| Formula | Symmetry | Case | Method | Remark | Result |
|---|---|---|---|---|---|
| wurtzite MgTe (10-10) | - | 12.0 Å thick film | DFT (PBE) | - | mean distance to the nearest neighbour 2.762 Å; distance between the film's outermost nuclei 9.809 Å; shortest distance between two atoms 2.685 Å |
| Pd₂LaSb₂ (100) | P4/nmm, no. 129 | 4.6 Å thick film | DFT (r2SCAN) | - | mean distance to the nearest neighbour 2.736 Å; distance between the film's outermost nuclei 3.100 Å; shortest distance between two atoms 2.687 Å |
| Bi₄PO₄Cl (010) | C2/m, no. 12 | 3.9 Å thick film | DFT (PBE) | - | mean distance to the nearest neighbour 2.242 Å; distance between the film's outermost nuclei 2.083 Å; shortest distance between two atoms 2.065 Å |
| tetragonal InAgSe₂ (110) | - | 13.1 Å thick film | DFT (r2SCAN) | - | mean distance to the nearest neighbour 2.583 Å; distance between the film's outermost nuclei 11.87 Å; shortest distance between two atoms 2.494 Å |
| ZnAl3C3 | R3m | (11-20) surface, 5.1 Å film | DFT (PBEsol) | - | mean distance to the nearest neighbour 1.892 Å; distance between the film's outermost nuclei 3.582 Å; shortest distance between two atoms 1.613 Å |
| RuFe2Ni | P4/mmm | (110) surface, 8.4 Å film | DFT (PBEsol) | doubtful: the cells may differ in a second way, such as a distortion that only some of them made, so their differences needn't come from the stated change | mean distance to the nearest neighbour 2.436 Å; distance between the film's outermost nuclei 6.831 Å; shortest distance between two atoms 2.400 Å |
| NbSiAs | - | (100) film, about 10 Å thick, with tin in place of the outermost arsenic | DFT (PBEsol) | - | mean distance to the nearest neighbour 2.581 Å; height between the outermost atoms 9.110 Å; distance from a replaced site to the nearest atom of the rest of the film 2.867 Å |
| Nb2AlN3 | C2/m | (100) surface, 9.3 Å film | DFT (PBEsol) | - | mean distance to the nearest neighbour 2.012 Å; distance between the film's outermost nuclei 7.690 Å; shortest distance between two atoms 1.931 Å |
| β-Si₃N₄ (0001) | P6₃/m, no. 176 | 5.9 Å thick film | DFT (PBE) | - | mean distance to the nearest neighbour 1.669 Å; distance between the film's outermost nuclei 4.851 Å; shortest distance between two atoms 1.616 Å |
| ordered In₂S₂.₅Se₀.₅ (100) | C2, no. 5 | 9.7 Å thick film | DFT (PBE) | - | mean distance to the nearest neighbour 2.562 Å; distance between the film's outermost nuclei 7.886 Å; shortest distance between two atoms 2.505 Å |
| monoclinic WMgO₄ (010) | - | 17.3 Å thick film | DFT (PBE) | - | mean distance to the nearest neighbour 1.876 Å; distance between the film's outermost nuclei 15.88 Å; shortest distance between two atoms 1.791 Å |
| MoW₂ (100) | C2/m, no. 12 | 14.3 Å thick film | DFT (PBE) | - | mean distance to the nearest neighbour 2.698 Å; distance between the film's outermost nuclei 12.41 Å; shortest distance between two atoms 2.646 Å |